Calculated properties

Calculations on n-type carriers in rocksalt RbF with HSE06 with spin–orbit coupling yield a Seebeck coefficient (1e+18 cm⁻³ doping, 900 K) of -541 uV/K, a Seebeck coefficient (1e+19 cm⁻³ doping, 900 K) of -344 uV/K and a Seebeck coefficient (1e+20 cm⁻³ doping, 900 K) of -161 uV/K.